First-principles data

rutile CrO2 [P4_2/mnm, no. 136] / DFT-HSE06 / max abs(m) in Cr atomic spheres: 1.87 μ_B / max abs(m) in O atomic spheres: 0.13 μ_B